Calculated properties

Task: estimate the r²SCAN+SOC result for TiVGe (P4/nmm).
Answer: DOS near EF (about ±0.2 eV) 0.542 states/eV per atom

Q: What does DFT (r2SCAN) give for a (100)-oriented Nb₂Rh surface (I4/mcm) (6.2 Å thick)?
A: The DOS near EF (about ±0.2 eV) is 1.262 states/eV per atom.

Q: What does DFT (r2SCAN) give for Y₃RhGa₃Sn₂ (P6̄2m)?
A: The DOS near EF (about ±0.2 eV) is 0.324 states/eV per atom.

Task: estimate the DFT (r2SCAN) result for a (101̄0) slab of GdPdAl (around 12 Å in thickness).
Answer: DOS near EF (about ±0.2 eV) 0.672 states/eV per atom, spin polarisation near the Fermi level 15.37 % and maximum local spin moment 7.216 μ_B

Task: estimate the mBEEF result for Ca₂Cu₂Ga (Immm).
Answer: DOS near EF (about ±0.2 eV) 0.457 states/eV per atom

Q: What does DFT (r2SCAN) give for a (112̄0)-oriented PdNi surface (P3m1) (6.6 Å thick)?
A: The DOS near EF (about ±0.2 eV) is 0.863 states/eV per atom, the spin polarisation near the Fermi level is -59.20 % and the maximum local spin moment is 0.987 μ_B.

Q: What does DFT (r2SCAN) give for a (101)-oriented Nb₃B₂ surface (P4/mbm) (4.3 Å thick)?
A: The DOS near EF (about ±0.2 eV) is 0.618 states/eV per atom.

Task: estimate the DFT (r2SCAN) result for a (010)-oriented NbWPd₂Si₂ surface (P2₁/m) (5.5 Å thick).
Answer: DOS near EF (about ±0.2 eV) 0.689 states/eV per atom

Q: What does hybrid DFT (HSE06) give for a (001)-oriented IrAg₂Zn₈ surface (Immm) (11.3 Å thick) (remark: doubtful)?
A: The DOS near EF (about ±0.2 eV) is 0.273 states/eV per atom.

Task: estimate the vdW-DF-cx result for CaHf₂Ir₂ (I4/mmm).
Answer: DOS near EF (about ±0.2 eV) 0.653 states/eV per atom

Q: What does hybrid DFT (HSE06) give for a (110)-oriented CrCo₅Ga₄ surface (P4/mmm) (8.0 Å thick)?
A: The DOS near EF (about ±0.2 eV) is 0.219 states/eV per atom, the spin polarisation near the Fermi level is 19.33 % and the maximum local spin moment is 2.966 μ_B.

Task: estimate the DFT (LDA) result for a (010)-oriented Ca₃Al₂Si₂ surface (Immm) (11.1 Å thick).
Answer: DOS near EF (about ±0.2 eV) 0.425 states/eV per atom

Task: estimate the DFT (r2SCAN) result for a (001)-oriented CaCoGa₄ surface (Pmma) (6.8 Å thick).
Answer: DOS near EF (about ±0.2 eV) 0.824 states/eV per atom

Task: estimate the SCAN+rVV10 result for a (100)-oriented Y₂GaSi₂ surface (Immm) (8.0 Å thick).
Answer: DOS near EF (about ±0.2 eV) 0.521 states/eV per atom

Task: estimate the TM result for a (110) slab of Ca₃Pd₂Au (around 7 Å in thickness).
Answer: DOS near EF (about ±0.2 eV) 0.339 states/eV per atom

Q: What does DFT (r2SCAN) give for a (100)-oriented YRh₂Sn surface (I4/mmm) (6.7 Å thick) (remark: doubtful)?
A: The DOS near EF (about ±0.2 eV) is 0.620 states/eV per atom.

Q: What does MS-PBEl give for a (010)-oriented Sr₃RuC₄ surface (C2/m) (9.4 Å thick)?
A: The DOS near EF (about ±0.2 eV) is 0.654 states/eV per atom.

Task: estimate the HSE12s result for a (010)-oriented Mg₃Pd₃Ga₂ surface (Cmcm) (9.9 Å thick).
Answer: DOS near EF (about ±0.2 eV) 0.301 states/eV per atom

Task: estimate the r²SCAN+SOC result for MgWRh₂ (P4/mmm).
Answer: DOS near EF (about ±0.2 eV) 0.567 states/eV per atom and average vF 5.764 10⁵ m/s

Task: estimate the DFT (LDA) result for a (010) film of Hf2S3 (about 11 Å thick, with Te for the outermost S).
Answer: DOS near EF (about ±0.2 eV) 0.389 states/eV per atom

Task: estimate the PBEsol+SOC result for Fe₂Co₃Pt₄ (C2/m).
Answer: DOS near EF (about ±0.2 eV) 0.966 states/eV per atom, maximum local spin moment 2.854 μ_B and maximum on-site orbital magnetic moment (absolute value) 0.070 μ_B

Q: What does hybrid DFT (HSE06) give for the (100) surface of AgNbSe3 (Cmcm) (5.2 Å film)?
A: The DOS near EF (about ±0.2 eV) is 0.385 states/eV per atom.

Task: estimate the hybrid DFT (HSE06) result for a (100)-oriented MgTaRh₂ surface (I4/mmm) (8.4 Å thick).
Answer: DOS near EF (about ±0.2 eV) 0.667 states/eV per atom

Q: What does SOGGA give for the (11-20) surface of Zr4CuC2N (R-3m) (8.2 Å film)?
A: The DOS near EF (about ±0.2 eV) is 0.469 states/eV per atom.

Q: What does r²SCAN+rVV10 give for Pd₂Ge (I4/mmm)?
A: The DOS near EF (about ±0.2 eV) is 0.311 states/eV per atom and the average vF is 8.954 10⁵ m/s.

Task: estimate the HISS result for the (11-20) surface of PdAu3In3Sn3 (P3m1) (8.9 Å film) (remark: doubtful).
Answer: DOS near EF (about ±0.2 eV) 0.378 states/eV per atom

Task: estimate the hybrid DFT (HSE06) result for the (100) surface of SrHfIr2Al (I-4m2) (17.0 Å film) (remark: doubtful).
Answer: DOS near EF (about ±0.2 eV) 0.388 states/eV per atom

Q: What does r²SCAN-L give for V5Cr4 (I4/mmm)?
A: The DOS near EF (about ±0.2 eV) is 1.005 states/eV per atom.

Q: What does hybrid DFT (HSE06) give for Y₂ZrCo₂ (Immm)?
A: The DOS near EF (about ±0.2 eV) is 0.581 states/eV per atom.

Q: What does DFT (r2SCAN) give for a (100)-oriented Pd₄Ag₃Ga surface (I4/mmm) (8.3 Å thick)?
A: The DOS near EF (about ±0.2 eV) is 0.288 states/eV per atom.

Task: estimate the r²SCAN+SOC result for a (110)-oriented Hf₂Zr₂NbN₅ surface (I4mm) (9.0 Å thick).
Answer: DOS near EF (about ±0.2 eV) 0.247 states/eV per atom

Q: What does DFT-PBEsol give for a (010)-oriented Pd₈AuSn₂ surface (Immm) (10.8 Å thick)?
A: The DOS near EF (about ±0.2 eV) is 0.481 states/eV per atom.